First-principles data

Pd₂CuIn₄ in No. 166, (10-11) surface plane, 7.3 Å thick film
functional: r2SCAN+SOC
remark: doubtful: it includes the strain energy of another functional's geometry
surface energy per unit area: 0.8 J/m^2

TaMoCo4Pt2 in Amm2, neutral Mo-on-Ta antisite, 32-atom cell, from the pure elements
functional: PET-OMat-S (machine-learned potential)
formation energy: 1.2 eV

CeCu₂Si₂, (100)-oriented film, thickness: approx. 8 Å
functional: DFT-PBEsol
DOS near EF (about ±0.2 eV): 2.216 states/eV per atom

Ca₃Y₃AgS₈ in No. 166, neutral vacant yttrium site, 30 atoms per supercell, pure elements as reference
functional: DFT (LDA)
remark: doubtful: it includes the strain energy of another functional's geometry
formation energy: 5.7 eV

CuPS in Pnma, (010) surface, 8.8 Å film
functional: r2SCAN+rVV10
workfunction: 5.1 eV

Al₃NP₂ in No. 186, neutral vacant aluminum site (next to 1 N), supercell size: 48 atoms
functional: DFT (r2SCAN)
remark: doubtful: the moment doesn't fit the electron count, so bands are partly filled on this k-mesh
total spin moment per cell: 0.772 Bohr magnetons
maximum spin magnetic moment on a single atom: 0.219 Bohr magnetons

MgLaPdAg in No. 160, (11-20) surface plane, 7.0 Å thick film
functional: DFT (r2SCAN)
DOS near EF (about ±0.2 eV): 0.463 states/eV per atom

Y₆BiSe₅ in No. 12, chlorine-on-selenium substitution (site 2 of 3), 1 of 15 replaced
functional: hybrid DFT (HSE06)
DOS near EF (about ±0.4 eV): 0.382 states/eV per atom

hexagonal potassium bismuthide in No. 194, (0001) surface plane, 21.7 Å thick film
functional: DFT (r2SCAN)
EA: 1.9 eV

Y₄GaN₃ in No. 194, neutral vacant yttrium site (6-fold site), 48 atoms per supercell, pure elements as reference
functional: DFT-PBEsol
formation energy: 5.1 eV

Hf₄AlC₂Te in No. 187, neutral aluminum-on-hafnium antisite (site 1 of 2), supercell size: 32 atoms
functional: hybrid DFT (HSE06)
DOS near EF (about ±0.4 eV): 0.229 states/eV per atom

TiNiAl2 in P3m1
functional: OFR2
DOS near EF (about ±0.4 eV): 0.666 states/eV per atom

KNa2SbCl6 in R3, Pb substituting for Na (site 1 of 2), 1 in 8
functional: PBEsol+D3
total spin moment per cell: 0.999 Bohr magnetons
maximum spin magnetic moment on a single atom: 0.259 Bohr magnetons

AgZnGa in No. 156, (11-20) surface plane, 8.8 Å thick film
functional: DFT-PBEsol
computed band-gap energy: 0.0 eV

Mg₂GaAl₂ in No. 10, (100) surface plane, 13.0 Å thick film
functional: DFT (r2SCAN)
DOS near EF (about ±0.2 eV): 0.381 states/eV per atom

RbNaMg₂Bi₂ in No. 99
functional: hybrid DFT (HSE06)
computed largest energy gap near the Fermi level: 0.649 eV
computed E_gap (HOMO-LUMO): 0.649 eV

VNi₂Al in No. 225, copper-on-nickel substitution, 1 of 16 replaced
functional: DFT (r2SCAN)
DOS near EF (about ±0.4 eV): 0.889 states/eV per atom

TiPdAu in No. 107
functional: DFT-PBEsol
elastic stiffness c13: 140.0 GPa
elastic stiffness c33: 305.9 GPa
elastic stiffness c44: 79.26 GPa
Poisson's ratio (Voigt–Reuss–Hill average): 0.373

Ra2ScPtO6 in Fm-3m, Ir substituting for Pt, 1 in 4
functional: DFT (LDA)
remark: doubtful: the cells may be in different spin or electronic states, so their differences needn't come from the stated change
DOS near EF (about ±0.4 eV): 0.481 states/eV per atom

Bi₂SSe₂ in No. 62, (001) surface plane, 11.5 Å thick film
functional: HISS
computed direct gap Eg,dir: 2.203 eV

Zr₅Ge₃ in No. 193, tantalum-on-zirconium substitution (15-fold site), 1 of 20 replaced
functional: r2SCAN+D3(BJ)-ATM+SOC
DOS near EF (about ±0.4 eV): 0.530 states/eV per atom

RuAl₂ in No. 139, (001) surface plane, 16.8 Å thick film
functional: WC
remark: doubtful: it includes the strain energy of another functional's geometry
surface energy per unit area: 1.7 J/m^2

GaAlAs₂ in No. 156, silicon-on-aluminum substitution (site 3 of 3), 1 of 9 replaced
functional: PET-OMat-S (machine-learned potential)
substitutional energy: 1.4 eV

CaCoF₄ in No. 88, (101) surface plane, 9.4 Å thick film
functional: DFT-PBEsol
surface energy per unit area: 0.6 J/m^2

BaMgGa₄ in No. 191
functional: DFT (r2SCAN)
cell parameter a: 4.553 Å
lattice parameter c: 7.635 Å
theoretical density: 5.336 g/cm^3
mean nearest-neighbour (NN) spacing: 2.844 Å
mean interatomic distance between gallium and its 7 nearest neighbouring atoms: 2.811 Å

ZrTiCoPd, (110)-oriented film, approximately 8 Å thick, indexed in the ordered unit cell, with Ni on the outermost Co sites
functional: DFT (r2SCAN)
workfunction: 3.8 eV

wurtzite-derived Mg₂PN₃, bismuth-on-phosphorus substitution, 1 of 8 replaced
functional: PET-OMat-S (machine-learned potential)
substitutional energy: 6.8 eV

mu-Ta₇Fe₆, (10-11) surface plane, 4.2 Å thick film
functional: EAM (force field)
surface energy per unit area: 2.5 J/m^2

PdPt₂Al in No. 123
functional: DFT (r2SCAN)
S-wave velocity of the polycrystalline material: 2.336 km s⁻¹
θD from the mean sound velocity: 319.1 K

Co₂Ni₃ in No. 139
functional: DFT (r2SCAN)
DOS near EF (about ±0.4 eV): 0.873 states/eV per atom
electron spin polarization in an energy window around EF: -69.18 %
GH: 93.71 GPa
Young's modulus (Voigt–Reuss–Hill average): 246.5 GPa
maximum spin magnetic moment on a single atom: 1.983 Bohr magnetons
Poisson's ratio (Voigt–Reuss–Hill average): 0.315
lab value: Co0.4Ni0.6 (alloy, Fm-3m): Young's modulus 199.07 GPa (film, electrodeposited)

A15 V3Ge in Pm-3n, Sb substituting for Ge, 1 in 8
functional: hybrid DFT (HSE06)
substitutional energy: 0.3 eV

InAl₃As₂Sb₂ in No. 156, (11-20) surface plane, 6.4 Å thick film
functional: HSE03
computed band-gap energy: 1.0 eV